Computed values

Calculations on AgBiO2 (010) (C2/m, No. 12) (d_slab = 8.8 Å) with LDA yield an ionization potential of 4.86 eV. With PBEsol, we obtain for beta-NaFeO2-type magnesium silicon nitride (010) (d_slab = 12.9 Å) a mean distance to the nearest neighbour of 1.801 Å, a distance between the film's outermost nuclei of 11.71 Å and a shortest distance between two atoms of 1.644 Å. Calculations on a two-dimensional crystal of ScFeCl6 (R3, No. 146) (2-layer stack) with LAK yield an electron affinity of 6.42 eV. With optB86b-vdW, we obtain for a two-dimensional crystal of AlVSe4 (P2/m, No. 10) (layer number N = 1) a net moment of 0.02 μB per atom. With r²SCAN, we obtain for substitutional Ca on the Sr site (CaSr) in Sr2TiFeO6 (Fm-3m, No. 225) (substituted fraction x = 1/8) a substitution energy of 0.33 eV. With PBE, we obtain for a two-dimensional crystal of MnP2GeSe6 (C2, No. 5) (layer number N = 1) an electron affinity of 4.33 eV. Calculations on SiGeO4 (I41md, No. 109) with MACE-MPA-0+D3(BJ) (machine-learned potential) yield a volume of 8.7 Å³ per atom. Calculations on a neutral Zn vacancy defect (VZn) (site 4 of 4) in HgZn4Te5 (Cm, No. 8) (30-atom simulation cell) with PBE yield a mean outward shift of the defect site's first shell of neighbours of -0.116 Å and a largest shift of a host atom of 0.144 Å.